Simulation summary

## SiC (space group P6$_{3}$mc), substitutional Mg on the Si site at the C core of the basal 90° Shockley partial dislocation, 4H polytype, Burgers vector 1/3⟨1-100⟩, line along ⟨11-20⟩, glide plane (0001), core structure: glide set, with the single-period reconstruction, one defect per 12.3 Å of line
r2SCAN results
distance between Mg and its closest neighboring atom at the core, charge -1: 2.10 angstrom
Loewdin partial charge of the magnesium atom at the dislocation core, for overall defect charge -1: 1.56 e
local magnetic moment of Mg at the dislocation core, charge state -1 (Hirshfeld partitioning): 0.05 Bohr magnetons
distance from the dislocation core center to the most stable site, q = -1: 1.8 angstrom
excess Voronoi volume, in the undecorated dislocation core, of the lowest-energy site for defect charge -1: 2.1 %